| Crystal | Case | Functional | Remark | Log10 of the reaction probability per collision from the gas (300 °C, if the layer doesn't block it) |
|---|---|---|---|---|
| CH3OH* → CH3O* + H* on Mo(321) precovered with 3.6 N(CH3)2/nm² | 1.11 nm² cell | harmonic transition-state theory on rev-vdW-DF2 | this method missed its lab check on clean surfaces' barriers; any barrier to entering the layer is left out | -2.0 |
| the reaction HCOOH* → COOH* + H* on Ru(0001) precovered with 4.9 C2H5 per nm² | 1.02 nm² cell | harmonic transition-state theory on r2SCAN+rVV10//rev-vdW-DF2 | the same calculation in rev-vdW-DF2 missed its lab check on clean surfaces' barriers; the layer has a lower arrangement that the search missed; the search may have missed a lower arrangement of the layer; the barrier may be far too high, as the top wasn't joined to the reactant; any barrier to entering the layer is left out; no saddle, as the path falls straight to the products | 0.0 |